DFT results

Q: What does PBEsol give for NiCu3 (space group No. 65)?
A: The atomic volume is 11 Å^3/atom.

Q: What does WC give for Zn3CdO4 (space group No. 47) (remark: doubtful: it includes the strain energy of another functional's geometry)?
A: The E_form is -1.2 eV atom⁻¹.

Task: estimate the PBEsol result for Ba4GeP (space group No. 123).
Answer: average DOS within approximately ±0.2 eV of the Fermi level 0.742 states/eV per atom, Hill-averaged shear modulus GH 9.92 GPa, polycrystalline Young's modulus (Hill) 26.54 GPa, C11 41.09 GPa, C12 26.96 GPa and C13 13.50 GPa

Q: What does PBEsol give for Al8P7As (space group No. 160)?
A: The atomic volume is 21 Å^3/atom.

Q: What does PBEsol give for Ra2SrWO6 (space group No. 12)?
A: The εs is 28.

Task: estimate the LAK result for CdGa2SiAs4 (space group No. 121).
Answer: electron effective mass 0.09 m_0

Q: What does SevenNet-l3i5 (machine-learned potential) give for NaRb2TeF (space group P4/mmm)?
A: The Hill-averaged shear modulus GH is 9.85 GPa, the polycrystalline Young's modulus (Hill) is 25.72 GPa, the C11 is 41.21 GPa, the C12 is 7.38 GPa, the C13 is 17.58 GPa and the C33 is 31.20 GPa.

Task: estimate the r²SCAN result for Hf3ZrC2N2 (space group No. 123).
Answer: ρ(300 K) 15 uOhm cm

Q: What does rVV10 give for SnSc2Se4 (space group No. 166)?
A: The lowest optical phonon frequency at Γ (imaginary shown as negative) is 46.15 1/cm.

Q: What does r²SCAN give for LiHf2N3 (space group P-3m1)?
A: The atomic volume is 11 Å^3/atom.

Task: estimate the HSE06 result for ScMnCuPt (space group No. 216).
Answer: magnetization M 1.1 μB/atom

Q: What does r²SCAN give for Ni5In (space group No. 65)?
A: The lattice parameter along the a axis is 3.657 Å, the b is 10.81 Å, the c-axis length is 3.624 Å, the mass density is 9.461 g/cc and the mean nearest-neighbor separation is 2.479 Å.

In the lab, AlN (P63mc) shows a refractive index of 2.15 (at 413.3 nm).
Task: estimate the HSE06+BSE result for B1 aluminum nitride.
Answer: n at 589 nm including e–h interaction 2.386

Q: What does r²SCAN give for Ti2PtNiGe2 (space group No. 160)?
A: The lattice parameter along the a axis is 4.092 Å, the c-axis length is 20.11 Å, the mass density is 8.451 g/cc, the mean nearest-neighbor separation is 2.457 Å, the minimum first-shell distance around Ni is 2.412 Å and the longest Ni bond length in the first coordination shell is 2.488 Å.

Q: What does r2SCAN+D3(BJ) give for VZr2Se3S3 (space group No. 1)?
A: The magnetization M is 0.1 μB/atom.

Q: What does PBEsol give for Mg2CdZnSe3S (space group No. 8)?
A: The E_form is -1.0 eV atom⁻¹.

Task: estimate the GFN1-xTB (tight binding) result for In2GaN3 (space group No. 164) (+0.75% uniaxial strain along [0001]).
Answer: atomic volume 13 Å^3/atom

Q: What does PBEsol+D3(BJ)+SOC give for InAl3P2Sb2 (space group R3m) (+1% biaxial strain in the (0001) plane)?
A: The atomic volume is 25 Å^3/atom.

Q: What does vdW-DF3-opt2 give for LiAuS (space group Cmcm)?
A: The compression modulus is 24 GPa.

Q: What does r²SCAN give for BaCu2O2 (space group No. 141) (at 9 GPa)?
A: The average κL at 300 K is 3.030 W/m·K, the lattice contribution to the thermal conductivity normal to the c axis at 300 K is 3.423 W/m·K, the c-axis lattice thermal conductivity at 300 K is 2.244 W/m·K and the direction-averaged lattice contribution to the thermal conductivity at 300 K with every element isotopically pure is 3.041 W/m·K.

Task: estimate the SCAN0 result for Cs4PdPtH4 (space group Cmmm).
Answer: calculated bandgap energy 2.7 eV

Q: What does HSE06 give for CsCl-type CoGa (at 3 GPa)?
A: The average DOS within approximately ±0.2 eV of the Fermi level is 0.267 states/eV per atom and the mean Fermi speed is 6.169 10⁵ m/s.

Q: What does revTPSS give for PdAgZn2 (space group No. 225)?
A: The average DOS within approximately ±0.2 eV of the Fermi level is 0.304 states/eV per atom and the mean Fermi speed is 11.52 10⁵ m/s.

Task: estimate the PBEsol result for Mo2CSi (space group No. 194) (on the lattice of Ti2CSi).
Answer: average DOS within approximately ±0.2 eV of the Fermi level 0.622 states/eV per atom

Task: estimate the PET-OMAD-S (machine-learned potential) result for TaVSn2 (space group I4mm) (remark: without LO-TO splitting).
Answer: top zone-centre optical mode 235 1/cm

Task: estimate the r2SCAN-L result for AlNbO4 (space group F-43m).
Answer: atomic volume 24 Å^3/atom

Task: estimate the MGGAC result for La6IrO12 (space group R-3).
Answer: directionally averaged hole effective mass (harmonic mean) 3.909 m_0 and largest local spin magnetic moment μ_spin 1.690 μ_B

Task: estimate the LDA (VWN) result for epsilon-iron (+0.75% shear strain between [0001] and [1-100]).
Answer: average DOS within approximately ±0.2 eV of the Fermi level 1.191 states/eV per atom and mean Fermi speed 3.784 10⁵ m/s

Task: estimate the r²SCAN result for Be2SeTe (space group No. 122).
Answer: compression modulus 69 GPa

Q: What does mBEEF give for BaNiO3 (space group P63mc) (+1.5% uniaxial strain along [11-20])?
A: The E_strained − E_unstrained is 0.971 meV atom⁻¹ and the axial stress under uniaxial loading (tensile positive) is 1.856 GPa.

Task: estimate the PET-OMat-S (machine-learned potential) result for Sn7Ge3PbSi (space group P3m1) (at 4.5 GPa) (remark: without LO-TO splitting).
Answer: top zone-centre optical mode 325 1/cm

Task: estimate the GW (G₀W₀@PBEsol) result for SrCa5O6 (space group No. 12) (-0.5% biaxial strain in the (001) plane).
Answer: calculated bandgap energy 5.7 eV